Simulation summary

formula, case, theory, mean distance to the nearest neighbour [Å], distance between the film's outermost nuclei [Å], shortest distance between two atoms [Å]
NiAs-type nickel bismuthide, "(10-10) facet, film thickness 7.1 Å", DFT (PBEsol), 2.572, 5.778, 2.489